rhombohedral BaPb<sub>2</sub>C<sub>2</sub>O<sub>6</sub>F<sub>2</sub> in R-3m, No. 166, Cu incorporated on the Pb sublattice (Cu<sub>Pb</sub>), 1 of 8 replaced by r²SCAN+D3(BJ) => net spin moment of the cell 1 μB, largest spin moment on one atom 0.664 μB
hexagonal Hf<sub>3</sub>Pd<sub>3</sub>Zn<sub>2</sub> in P6<sub>3</sub>/mcm, No. 193, Cu incorporated on the Zn sublattice (Cu<sub>Zn</sub>), 1 of 8 replaced by DFT-r2SCAN (remark: doubtful: the average over energy may be far from the value at the Fermi level itself, and can even change the other way) => density of states within about 0.4 eV of the Fermi level 0.612 states/eV per atom
hexagonal Bi<sub>3</sub>Se<sub>3</sub>O in P6<sub>3</sub>/m, No. 176 by r²SCAN+D3(BJ) (remark: doubtful) => density of states within about 0.4 eV of the Fermi level 0.303 states/eV per atom
tetragonal BaZnAl<sub>3</sub> in I-4m2, No. 119, (100) slab, t<sub>film</sub> = 8.9 Å by r²SCAN+SOC => work function 3.50 eV
monoclinic Sn<sub>2</sub>GeSi<sub>3</sub>N<sub>8</sub> in C2/m, No. 12, In incorporated on the Si sublattice (In<sub>Si</sub>) (6-fold site), 1 of 6 replaced by DFT-PBEsol => substitution energy 3.80 eV
InAl3PAs3 in P3m1, Se substituting for P (next to 3 Al and 1 In), 1 in 6 by AM05 (remark: doubtful: it includes the strain energy of another functional's geometry) => substitution energy 0.49 eV
trigonal K<sub>3</sub>Ta<sub>2</sub>PbO<sub>9</sub> in P-3m1, No. 164, Y incorporated on the K sublattice (Y<sub>K</sub>) (site 1 of 2), 1 of 6 replaced by DFT-r2SCAN => substitution energy -7.62 eV
trigonal Ba<sub>3</sub>SrPt<sub>2</sub>O<sub>9</sub> in P-3m1, No. 164, Ca incorporated on the Ba sublattice (Ca<sub>Ba</sub>) (9-fold site), 1 of 6 replaced by BEEF-vdW => density of states within about 0.4 eV of the Fermi level 0.677 states/eV per atom
hexagonal ScGaAl in P-6m2, No. 187 by HISS => density of states within about 0.4 eV of the Fermi level 0.279 states/eV per atom
monoclinic AgAu<sub>3</sub>Cu<sub>2</sub>Sn<sub>2</sub> in Pm, No. 6, neutral missing Sn atom (v<sub>Sn</sub>) (8-fold site), 32 atoms per supercell, pure elements as reference by DFT-PBEsol => formation energy 1.33 eV
trigonal MgCd<sub>2</sub>SeTe<sub>2</sub> in P3m1, No. 156, Sb incorporated on the Te sublattice (Sb<sub>Te</sub>) (site 4 of 4), 1 of 12 replaced by DFT-HSE06 (remark: doubtful: the run may have ended in a false, metastable or unconverged electronic or spin state) => computed widest gap near the Fermi level 0.967 eV, net spin moment of the cell 0.000 μB, largest spin moment on one atom 0.000 μB
tetragonal Ti<sub>3</sub>CoZn<sub>2</sub> in P4/mmm, No. 123, (101) slab, t<sub>film</sub> = 11.5 Å by DFT-r2SCAN (remark: doubtful) => density of states within about 0.2 eV of the Fermi level 0.617 states/eV per atom, spin polarisation near the Fermi level 3.72 %
rhombohedral Zn<sub>5</sub>SSe<sub>3</sub>Te in R3m, No. 160, As incorporated on the S sublattice (As<sub>S</sub>), 1 of 4 replaced by DFT-HSE06 (remark: doubtful: it includes the strain energy of another functional's geometry) => substitution energy 2.08 eV
CaRuFeSi2 in I-4m2 by DFT-PBEsol => density of states within about 0.4 eV of the Fermi level 0.764 states/eV per atom
monoclinic K<sub>2</sub>Na<sub>2</sub>Ag<sub>2</sub>SbBi in Pm, No. 6 by WC (remark: doubtful: it includes the strain energy of another functional's geometry) => energy of mixing from Na4Ag2SbBi and K4Ag2SbBi in the Amm2 structure 23.48 meV/atom
monoclinic TaW<sub>3</sub>S<sub>7</sub>Se in Pm, No. 6 by GFN1-xTB (tight binding) => density of states within about 0.4 eV of the Fermi level 0.410 states/eV per atom
triclinic In<sub>4</sub>Ga<sub>3</sub>PAs<sub>6</sub> in P1, No. 1, neutral antisite As on the Ga sublattice (As<sub>Ga</sub>) (site 3 of 3), 28-atom supercell by DFT-HSE06 => computed widest gap near the Fermi level 0.384 eV, computed gap between filled and empty levels 0.384 eV
Sn3Ge2 in Cm, As substituting for Ge (next to 3 Ge and 1 Sn), 1 in 12 by DFT-HSE06 => substitution energy 0.29 eV
trigonal RbGaPH in P3m1, No. 156 by MS1 (remark: doubtful) => hole mass (harmonic mean over directions) 0.332 m_e
tetragonal Sn<sub>5</sub>As<sub>4</sub>P in I4/mmm, No. 139, (110) slab, t<sub>film</sub> = 11.3 Å by DFT-HSE06 => density of states within about 0.2 eV of the Fermi level 0.327 states/eV per atom
monoclinic Cu<sub>3</sub>AgHf<sub>2</sub>P<sub>4</sub> in Cm, No. 8 by AM05 (remark: doubtful: it includes the strain energy of another functional's geometry) => energy of mixing from Cu2HfP2 and Ag2HfP2 in the P-3m1 structure 31.28 meV/atom
BaLaNiRuO6 in I-4, (100) surface, 8.3 Å film by DFT-PBEsol => density of states within about 0.2 eV of the Fermi level 0.326 states/eV per atom, spin polarisation near the Fermi level 10.20 %, largest spin moment on one atom 1.386 μB
MnGeO3 in C2/c, (001) surface, 10.3 Å film by DFT (LDA) (remark: not the ground state) => ionization energy 4.88 eV
monoclinic In<sub>3</sub>SnBi in P2<sub>1</sub>/m, No. 11 by DFT-PBEsol => lattice constant a 4.867 Å, lattice constant b 4.975 Å, lattice constant c 11.45 Å, density 8.223 g/cm³, mean distance to the nearest neighbour 3.192 Å, β of the conventional cell 101.7 °